{"compound": "Ti3Co2Ga3", "space_group": "P-62m", "method": "HSEsol", "density of states within about 0.2 eV of the Fermi level [states/eV per atom]": 0.198}